Simulation summary

GaP (P63/mmc) by DFT-r2SCAN → net magnetic moment 0.00 μB/atom
Ce1 O8 Pd6 (#225), temperature: 300, mass of: Ce, mass: 91.2 by Boltzmann equation in r2SCAN, with Ce's mass set to 91.2 → mean lattice thermal conductivity at 300 K by the Boltzmann equation in r2SCAN, with one element's mass changed 34.78 W/(m K), lattice thermal conductivity in its best direction at 300 K by the Boltzmann equation in r2SCAN, with one element's mass changed 34.78 W/(m K), lattice thermal conductivity in its worst direction at 300 K by the Boltzmann equation in r2SCAN, with one element's mass changed 34.78 W/(m K), ratio of the best direction's lattice thermal conductivity to the worst's at 300 K by the Boltzmann equation in r2SCAN, with one element's mass changed 1.00, mean lattice thermal conductivity with one isotope of each element at 300 K by the Boltzmann equation in r2SCAN, with one element's mass changed 39.11 W/(m K), mean width of the phonons, as a share of their frequency, at 300 K by the Boltzmann equation in r2SCAN, with one element's mass changed 0.32 %
Zr2H3S2 (R3m) by DFT-r2SCAN → volume 12.1 Å³/atom
ordered W0.5Mo0.5Te2 (#187), carriers: holes by HSE06 with spin-orbit coupling where it matters, at 300 K → density-of-states mass of the holes in HSE06 0.54 mₑ
Be1 K4 Sb2 (#166), temperature: 300 by Boltzmann equation in r2SCAN+rVV10 → mean lattice thermal conductivity in r2SCAN with dispersion forces at 300 K 1.14 W/(m K), lattice thermal conductivity in its worst direction at 300 K by the Boltzmann equation in r2SCAN 1.14 W/(m K), ratio of the best direction's lattice thermal conductivity to the worst's at 300 K by the Boltzmann equation in r2SCAN 1.01, mean width of the phonons, as a share of their frequency, at 300 K by the Boltzmann equation in r2SCAN 3.52 %, share of the lattice thermal conductivity that is tunnelling between modes at 300 K by the Boltzmann equation in r2SCAN 8.04 %
Al2 Hf1 Si1 (#139) by DFT-r2SCAN → volume 16.2 Å³/atom
F6 Hf1 Na2 (#164) by r2SCAN0 → theoretical band gap 9.95 eV
O5 Rb2 Si2 (#15), temperature: 300 by Boltzmann equation in PET-MAD, on a structure that the potential relaxed and DFT didn't → mean lattice thermal conductivity at 300 K by the Boltzmann equation in a learned potential 0.65 W/(m K), lattice thermal conductivity in its best direction at 300 K by the Boltzmann equation in a learned potential 0.79 W/(m K), lattice thermal conductivity in its worst direction at 300 K by the Boltzmann equation in a learned potential 0.54 W/(m K), ratio of the best direction's lattice thermal conductivity to the worst's at 300 K by the Boltzmann equation in a learned potential 1.47, mean lattice thermal conductivity with one isotope of each element at 300 K by the Boltzmann equation in a learned potential 0.66 W/(m K), mean width of the phonons, as a share of their frequency, at 300 K by the Boltzmann equation in a learned potential 2.99 %
N3 Ti4 (#139) by DFT-r2SCAN → density 5.15 g/cm³, energy above competing phases 43 meV/atom, cohesive energy 6.45 eV/atom, states at Fermi level 0.52 per eV per atom
Ag2 Si2 Sr1(1 1 0) (#139) by DFT-r2SCAN → work function 3.66 eV
Al1 O4 V1 (#152) by r2SCAN+U → formation energy -2.76 eV/atom
Bi3 Co1 Hf3 Rh2 (#119) by r2SCAN with the gap of HSE06, with independent particles → film's extinction coefficient k at 365 nm 2.77, film's refractive index n at 365 nm 4.12
Au1 Cu3 O2 (#166), temperature: 300 by derived from AMSET without the carriers' screening of phonons (r2SCAN's bands fitted to HSE06's, with spin-orbit coupling), and from the phonons' Boltzmann equation (r2SCAN+U) → peak figure of merit with holes at 600 K for the lattice scaled from 300 K 0.34
Y2GaAl5 (Cmcm), spin-orbit: if heavy by phonons alone in r2SCAN, at 300 K → phonon-limited resistivity at 300 K in r2SCAN, with any correction for spin-orbit coupling 14.35 μΩ cm, mean free path of electrons at 300 K in r2SCAN, with any correction for spin-orbit coupling 15.4 nm
Ca1 Se2 Tl2 (#166), temperature: 600, bands: hse06, carriers: electrons, doping: 19 by perturbation theory (r2SCAN) → electronic permittivity, as AMSET was given it 7.5
ordered Mg0.25Cd0.25Zn0.5Te (#121), carriers: both by DFT-HSE06 → electron mass in HSE06, in the lightest direction 0.14 mₑ, electron mass in HSE06, in the heaviest direction 0.15 mₑ, assured density-of-states mass of the electrons in HSE06 0.14 mₑ, complexity factor of the electrons in HSE06 0.9, assured complexity factor of the electrons in HSE06 0.9, least vertical distance from the electrons' band to the next, near its edge, in HSE06 0.96 eV
B2 Mo4 Si1 Tc1 (#140) by DFT (LDA) → volume 12.0 Å³/atom
As1 Bi1 O3 (#14) by r2SCAN+D4 (remark: without LO-TO splitting) → highest zone-center phonon frequency 762 cm-1
K2InGaSn4 (P21) by r2SCAN+rVV10 → density 5.11 g/cm³, energy above competing phases 7 meV/atom, cohesive energy 2.94 eV/atom
Ni1 O3 Te1 (#62), temperature: 300 by Boltzmann equation in PET-OMat, on a structure that the potential relaxed and DFT didn't → mean lattice thermal conductivity at 300 K by the Boltzmann equation in a learned potential 3.47 W/(m K), lattice thermal conductivity in its best direction at 300 K by the Boltzmann equation in a learned potential 3.70 W/(m K), lattice thermal conductivity in its worst direction at 300 K by the Boltzmann equation in a learned potential 3.14 W/(m K), ratio of the best direction's lattice thermal conductivity to the worst's at 300 K by the Boltzmann equation in a learned potential 1.18, mean lattice thermal conductivity with one isotope of each element at 300 K by the Boltzmann equation in a learned potential 3.50 W/(m K), mean width of the phonons, as a share of their frequency, at 300 K by the Boltzmann equation in a learned potential 2.97 %
O4 Sn1 Zr1 (#13) by DFT-r2SCAN → formation energy -2.77 eV/atom
Al1 As2 Ge2 Li1 Si5 (#156) by DFT-r2SCAN → shear modulus 39 GPa, Young's modulus 97 GPa
Ir1 La2 Ni1 O6 (#14) by r2SCAN+U → volume 12.4 Å³/atom
beta-GaAlO3, temperature: 300, grain: 20, mass of: Ga, mass: 27.0 by Boltzmann equation in the hybrid HSE06, with Ga's mass set to 27 → mean lattice thermal conductivity in grains of 20 nm at 300 K by the Boltzmann equation in HSE06, with one element's mass changed 10.62 W/(m K)